Simulation summary

We ran rev-vdW-DF2 on h-BN (P63/mmc) (+0.8% uniaxial strain along [11-20]) and found that its CBM effective mass is 0.52 m_e.
We ran PBE+U on BaCrO<sub>5</sub>Si (C2/c) and found that its total magnetic moment per atom is 0.25 μB/atom.
When 312 MAX phase C<sub>2</sub>GeTi<sub>3</sub> ((0001) in-plane biaxial strain of -1.6%) is calculated with DFT-PBEsol, the mean atomic volume is 11.8 Å³ per atom.
When CuPt-ordered In2PAs (R3m) (+3% biaxial strain in the (0001) plane, other dimensions held) is calculated with PW91, the energy relative to the unstrained structure is 19.36 meV atom⁻¹ and the average in-plane normal stress (+ tensile, − compressive) is 3.387 GPa.
We ran DFT-PBE on an ultrathin sheet of NbSbSe<sub>4</sub> and found that its average DOS within approximately ±0.2 eV of the Fermi level is 0.204 states/eV per atom.
When N<sub>8</sub>PbSi<sub>5</sub> (Pm) is calculated with DFT-PBE, the CBM effective mass is 0.57 m_e.
We ran MACE-MPA-0 (machine-learned potential) on vanadium(III) oxyfluoride (R-3m) and found that its relative energy vs. the R-3 polymorph is -11.17 meV atom⁻¹.
We ran DFT-PBEsol on ordered PbZr<sub>0.5</sub>Ti<sub>0.5</sub>O<sub>3</sub> (Amm2) and found that its formation energy per atom is -2.48 eV atom⁻¹.
When Ti<sub>2</sub>TaCo<sub>3</sub> intermetallic (Cm) is calculated with rev-vdW-DF2 (remark: doubtful: it includes the strain energy of another functional's geometry), the formation energy per atom is -0.20 eV atom⁻¹.
When PtNi3GeSi3 (Pm) (-1% biaxial strain in the (001) plane) is calculated with DFT-PBEsol, the unit-cell edge length a is 5.215 angstrom, the lattice parameter b is 3.388 angstrom, the c lattice constant is 5.805 angstrom, the ρ is 8.548 g/cm^3, the mean distance to the closest neighbouring atom is 2.315 angstrom and the minimum distance from Ni to its nearest neighbors is 2.234 angstrom.
When ordered Ga<sub>0.5</sub>Al<sub>0.5</sub>As (P3m1) (ordered P3m1 structure with 50% unlike-atom pairs) is calculated with DFT-PBEsol, the mean atomic volume is 22.8 Å³ per atom.
When ordered Zn<sub>0.5</sub>Hg<sub>0.5</sub>S (P-4m2) (-0.75% uniaxial deformation along [100]) is calculated with SevenNet-0 (machine-learned potential), the frequency of the lowest Γ-point optical mode (negative values denote imaginary frequencies) is 51.58 1/cm.
When ordered In<sub>1.5</sub>Ga<sub>0.5</sub>O<sub>3</sub> (R3) is calculated with DFT-PBE, the formation energy per atom is -1.60 eV atom⁻¹.
We ran DFT (r2SCAN) on rutile vanadium dioxide (P4<sub>2</sub>/mnm) (spin polarisation off) (remark: doubtful: it includes the strain energy of another functional's geometry) and found that its energy relative to the ferromagnetically initialized configuration is 219.7 meV per V atom.
When ThSbSe (P4/nmm) (on the lattice of ThSbTe) is calculated with DFT (r2SCAN), the C<sub>33</sub> is 93.44 GPa, the C<sub>44</sub> is 27.50 GPa, the polycrystalline Poisson's ratio ν (Hill average) is 0.272, the v<sub>L</sub> (polycrystal) is 3.231 km/s, the isotropic aggregate V<sub>S</sub> is 1.809 km/s and the Debye temperature derived from elastic moduli is 192.3 K.
We ran DFT-PBEsol on Sc4GaN5 (C2/m) and found that its mean atomic volume is 10.8 Å³ per atom.